{"formula": "O vacancy near the interface of Al2O3 on cation-terminated In0.5Ga0.5As(001)", "case": "4.5 Å into the amorphous Al2O3 from interface 2, the lower cation-terminated (001) face of In0.5Ga0.5As against Al2O3, at a site bonded to 3 Al", "xc": "HISS", "remark": "one site in one model; shallow levels aren't counted; a lower structure may be missing", "charge state stable throughout the band gap of In0.5Ga0.5As [e]": 2}